DFT results

| formula | case | functional | remark | lg(k_fwd/s⁻¹) at 200 °C | lg(k_fwd/s⁻¹) at 300 °C | lg(k_fwd/s⁻¹) at 400 °C | log10(k_rev/s⁻¹) at 300 °C, per site at unit coverages |
|---|---|---|---|---|---|---|---|
| the reaction cyclo[C(CH2O)CHCHCHCH]* → cyclo[C(CHO)CHCHCHCH]* + H* on Rh(100) | - | harmonic transition-state theory on optB88-vdW//rev-vdW-DF2 | the same calculation in rev-vdW-DF2 missed its lab check on barriers | 6.7 | 7.9 | 8.8 | 4.5 |
| H2(ad) → 2 H(ad) on Ir(211) (EtCp precoverage: 2.2 nm⁻²) | in-plane cell area 1.82 nm² | harmonic transition-state theory on r²SCAN+rVV10//rev-vdW-DF2 | the same calculation in rev-vdW-DF2 missed its lab check on clean surfaces' barriers; the saddle is mainly another motion than the bond's breaking | 11.3 | 11.2 | 11.2 | 0.6 |